{"formula": "Ta2AlO6", "sg": "P42/mnm", "case": "(001) surface, 8.9 Å film", "xc": "vdW-DF2", "work function Φ [eV]": 4.81}
{"formula": "Zr2TiSe3Te3", "sg": "Cm", "case": "sheet, 2 layers", "xc": "rVV10", "work function Φ [eV]": 5.15}
{"formula": "MgWRh2", "sg": "P4/mmm", "case": "(110) surface, 6.1 Å film", "xc": "DFT-PBEsol", "work function Φ [eV]": 4.46}
{"formula": "TiMo4S8Se2", "case": "neutral Se-on-Mo antisite (site 3 of 4) in a sheet, 30-atom cell", "xc": "HISS+SOC", "remark": "doubtful: this k-mesh is coarse for a metal", "work function Φ [eV]": 6.00}